According to optB88-vdW//rev-vdW-DF2, the H-transfer step from adsorbed CH2C(O)CHC(CH2)O to the Rh(100) surface, CH2C(O)CHC(CH2)O* → CH2C(O)CHC(CH)O* + H* (remark: not checked against measurements) has a ΔEr (each adsorbed species calculated separately) of 0.32 eV.

According to r2SCAN+rVV10//rev-vdW-DF2, the reaction Si3H8* → SiH3SiHSiH3* + H* on Si-terminated CoSi2(111) precovered with 2.7 Me-amd per nm² (1.49 nm² cell, Me-amd: N,N'-dimethylacetamidinate) (remark: not checked against measurements; the layer rearranges into a lower form than its reference; the layer has a lower arrangement that the search missed) has a ΔEr (each adsorbed species calculated separately) of -0.81 eV.

At the r2SCAN+rVV10 level, the reaction Si-O + H2 → Si-H + H-O of one molecule with one Si-O bond in Si4O5N2 glass (for one 1.69 Å bond between the attacked Si (bound to 3 N, 1 O) and the leaving O (bound to 2 Si, bond angle 94°), selected for a low-energy transition state) (remark: this method missed its lab check on reaction energies; a learned potential made the glass) shows an E(product) − E(empty glass) − E(free molecule) of -0.06 eV.

According to r2SCAN+rVV10//rev-vdW-DF2, the reaction Zr(CH3O)(MeCp)2(CH3)* → Zr(MeCp)2(CH3)* + CH3O* on Al-terminated D023-ZrAl3(110) (remark: this method puts whole depositions too far uphill) has a ΔEr (each adsorbed species calculated separately) of -0.59 eV.

At the RPBE//rev-vdW-DF2 level, the reaction Pt(CH3)3(Cp)* + H* → Pt(CH3)3* + CpH* on Pt(111) (remark: this method puts whole depositions too far uphill) shows a ΔEr (each adsorbed species calculated separately) of -1.77 eV.

At the r2SCAN+rVV10//rev-vdW-DF2 level, the reaction Al(CH3)Cl* → AlCl* + CH3* on Al-terminated Ni2Al3(10-11) (remark: this method puts whole depositions too far uphill) shows a ΔEr (each adsorbed species calculated separately) of -0.40 eV.

According to rev-vdW-DF2, the reaction BH3* → BH2* + H* on Mo(321) precovered with 6.3 I per nm² (1.11 nm² cell) (remark: not checked against measurements) has a ΔEr (each adsorbed species calculated separately) of -0.56 eV.

According to optB88-vdW//rev-vdW-DF2, the O-transfer step from adsorbed CCCHCHCO to the Ir(100) surface, CCCHCHCO* → CCHCHCC* + O* (remark: not checked against measurements) has a ΔEr (each adsorbed species calculated separately) of 0.25 eV.

According to optB88-vdW//rev-vdW-DF2, the reaction Hf(CH3O)(MeCp)2(NH2)* → Hf(MeCp)2(NH2)* + CH3O* on Hf/N-terminated HfN(100) (remark: this method puts whole depositions too far uphill) has a ΔEr (each adsorbed species calculated separately) of 0.43 eV.

At the rev-vdW-DF2//r2SCAN+rVV10 level, the reaction Br* + H* → HBr(g) (recombinative desorption) at two neighbouring top atoms (Si-Br and Si-H) on otherwise hydrogen-terminated Si(111) surface (1.15 nm² supercell) (remark: not checked against measurements) shows a reaction energy to the separated products of 3.28 eV, a reaction energy to the adsorbed products, before desorption of 3.05 eV and an energy required to desorb the gaseous product of 0.23 eV.

At the RPBE//rev-vdW-DF2 level, CH3OH(ads) → CH2OH(ads) + H(ads) on Ru(0001) at an O precoverage of 11.8 nm⁻² (surface cell area 1.02 nm²) (remark: not checked against measurements) shows a ΔEr (each adsorbed species calculated separately) of 0.78 eV.

At the rev-vdW-DF2 level, CH3NHCCH* → CH3NCCH* + H* on Al/Cu-terminated θ-CuAl2(101) (remark: not checked against measurements) shows a ΔEr (each adsorbed species calculated separately) of 0.17 eV.

According to r2SCAN+rVV10//rev-vdW-DF2, the reaction HI* → H* + I* on Ni/Si-terminated NiSi(111) precovered with 6.0 I per nm² (1.16 nm² cell) (remark: not checked against measurements; an adsorbed state may be short-lived; the surface itself rearranges; the layer rearranges into a higher form than its reference, and a lower one may exist) has a ΔEr (each adsorbed species calculated separately) of -0.45 eV.

At the rev-vdW-DF2 level, bond scission in SiIOCH3* yielding SiOCH3* + I* on Si-terminated HfSi(210) (axes chosen so that b < c < a) (remark: not checked against measurements) shows a ΔEr (each adsorbed species calculated separately) of -0.04 eV.

According to optB88-vdW//rev-vdW-DF2, the reaction of adsorbed MoI2 with adsorbed hydrogen to form adsorbed MoI and adsorbed HI on Mo/Si-terminated tetragonal MoSi2(110) (remark: this method puts whole depositions too far uphill) has a ΔEr (each adsorbed species calculated separately) of 1.87 eV.

According to r2SCAN+rVV10//rev-vdW-DF2, the dissociative step Si2H6* → 2 SiH3* on the Si-terminated Mo3Si(110) slab precovered to 7.4 Br nm⁻² (surface cell area 1.35 nm²) (remark: not checked against measurements; the layer rearranges into a higher form than its reference, and a lower one may exist; an adsorbed state may be short-lived) has a ΔEr (each adsorbed species calculated separately) of 0.70 eV.

At the r2SCAN+rVV10 level, the reaction In-O + HCl → In-Cl + H-O of one molecule with one In-O bond in amorphous InGaZnO4 (at one 2.09 Å bond picked as typical, with the attacked In bonded to 5 O, and the leaving O to 1 Ga, 1 Zn and 1 In at angles of 102° and 137° to the bond) (remark: this method missed its lab check on reaction energies; a learned potential made the glass; other bonds change too; the search is unsure in glasses with a metal; the molecule falls apart with no barrier; the attacked bond doesn't fully break) shows an E(product) − E(empty glass) − E(free molecule) of 0.84 eV.

According to r2SCAN+rVV10//rev-vdW-DF2, the reaction Co(tmeda)(C2H4)Cl* → Co(tmeda)Cl* + C2H4* on Co(0001) (tmeda: tetramethylethylenediamine) (remark: this method puts whole depositions too far uphill; a bond is so stretched that an adsorbate may be little more than its pieces; its magnetic state may differ from rev-vdW-DF2's; a pose with a barely broken bond is lower) has a ΔEr (each adsorbed species calculated separately) of -0.61 eV.

According to ωB97M-V//r2SCAN+rVV10, the ligand transfer F* + SOCl2 → Cl* + SOFCl, which hands Cl to a top Ga atom (originally bonded to 5 F) on fivefold site of GaF3(01-12) (2.01 nm² surface cell) (remark: not checked against measurements; the ligand ends on another atom) has a reaction energy at infinite separation of both reactants and products of -0.42 eV and an energy change on desorption of the gaseous product of 0.49 eV.

According to r2SCAN+rVV10//rev-vdW-DF2, the fragmentation of adsorbed SiH4 into adsorbed SiH3 and one hydrogen adatom on the Si-terminated (111) face of C54 TiSi2 precovered with iodine at an areal density of 6.6 atoms/nm² (surface cell area 1.36 nm²) (remark: not checked against measurements; the surface itself rearranges; an adsorbed state may be short-lived) has a ΔEr (each adsorbed species calculated separately) of 0.23 eV.

According to rev-vdW-DF2, the reaction Al(C2H5)(acac)* → Al(acac)* + C2H5* on Al/Cu-terminated η2-CuAl(001) (axes b < c < a) (acac: acetylacetonate) (remark: this method puts whole depositions too far uphill) has a ΔEr (each adsorbed species calculated separately) of 0.47 eV.

At the rev-vdW-DF2 on r2SCAN+rVV10 geometries level, the reaction Al-O + HBr → Al-Br + H-O of one molecule with one Al-O bond in Al2SiO5 glass (attack on Al bonded to 4 O, cleaving one typical 1.75 Å bond to O that links 3 Al, at 93° and 146° to that bond) (remark: the same calculation in r2SCAN+rVV10 missed its lab check on reaction energies; a learned potential made the glass; other bonds change too; the search is unsure in glasses with a metal; the molecule splits at another bond first) shows an E(product) − E(empty glass) − E(free molecule) of 1.32 eV.

At the HSE06-D3(BJ)//r2SCAN+rVV10 level, the reaction Si2Cl6 → SiCl3* + SiCl3* (dissociative adsorption; SiCl3 = trichlorosilyl) on clean monoclinic HfO2 (-111) surface (1.31 nm² supercell) (remark: not checked against measurements) shows a ΔE_rxn (separated reactants → product) of -0.41 eV and a reaction energy referenced to the separated reactants, for the most favorable site found of -3.39 eV.

At the optB88-vdW//rev-vdW-DF2 level, the reaction Al(C2H5)(EtCp)* → Al(EtCp)* + C2H5* on Al/Ru-terminated RuAl(110) (remark: this method puts whole depositions too far uphill; an adsorbate's ring lies on the surface, and has nearly left its metal) shows a ΔEr (each adsorbed species calculated separately) of 0.04 eV.

According to r2SCAN+rVV10//rev-vdW-DF2, ZrF* decomposition to Zr* + F* on Si-terminated ZrSi2(021) (axis convention c < a < b) (remark: this method puts whole depositions too far uphill) has a ΔEr (each adsorbed species calculated separately) of 0.84 eV.

At the rev-vdW-DF2//r2SCAN+rVV10 level, the reaction SiH3* → SiH2* + H* (further dissociation; following SiH3(NiPr2) → SiH3* + NiPr2*; the grafted Si is bonded to one N of the surface) on bare β-Si3N4(0001) (1.50 nm² cell) (remark: not checked against measurements) shows an energy of reaction of 0.19 eV and a reaction energy (to the product, at the best site found) of -1.06 eV.

According to optB88-vdW//rev-vdW-DF2, the reaction CH3CCH2N(CH3)CH3* → N(CH3)2* + CH3CCH2* on Al-terminated NiAl(100) (remark: not checked against measurements) has a ΔEr (each adsorbed species calculated separately) of -0.71 eV.

At the r2SCAN on r2SCAN+rVV10 geometries level, the reaction Si-O + H2 → Si-H + H-O of one molecule with one Si-O bond in amorphous Hf2Si2O5N2 (lowest found in a search over such bonds) (remark: the same calculation in r2SCAN+rVV10 missed its lab check on reaction energies; a learned potential made the glass; the search is unsure in glasses with a metal) shows an E(product) − E(empty glass) − E(free molecule) of 0.19 eV.

According to r2SCAN+rVV10//rev-vdW-DF2, the reaction OH* → H* + O* on Ru/Si-terminated CsCl-type RuSi(110) precovered with 12.3 Si per nm² (surface cell area 0.97 nm²) (remark: not checked against measurements) has a ΔEr (each adsorbed species calculated separately) of -1.42 eV.

According to HSE06-D3(BJ)//r2SCAN+rVV10, the etch step (*Ge)2(*GeH)Ge(OH) + H2O(g) + NH3(g) → (*Ge)2Ge(OH)2 + *GeH2 + NH3(g) (H2O breaking the Ge-Ge dimer bond, with NH3 as the proton's relay) on Ge(100)-2×1 with the dangling bond of every dimer atom saturated by one H (1.28 nm² surface cell) (remark: not checked against measurements; other bonds change too) has an energy of reaction for infinitely separated reactants and products of -0.15 eV, an energy of reaction from infinitely separated reactants to surface-bound products prior to desorption of -0.65 eV and an E_des of the gaseous product of 0.50 eV.

At the r2SCAN+rVV10 level, the etch step *NH2 + *NH → *N + NH3(g) (NH3 forming from NH2 and a neighbouring NH; once the site has reacted with 3 HCl) on bare cubic TaN(100), distorted (1.54 nm² surface cell) (remark: not checked against measurements; its electronic state is in doubt; other bonds change too; the ideal slab's distortion is peculiar to this cell; the initial surface may have a lower form; the reference surface relaxed to a lower form) shows a reaction energy to the separated products, at the best site found of 0.99 eV.

According to rev-vdW-DF2//r2SCAN+rVV10, the reaction Cl* + H* → HCl(g) (recombinative desorption) at neighbouring atoms of two dimers in one row (Ge-Cl and Si-H) on Ge(001)-(2×1):H surface, apart from the reacting sites (2.56 nm² surface cell) (remark: not checked against measurements) has a reaction energy to the separated products of 2.29 eV.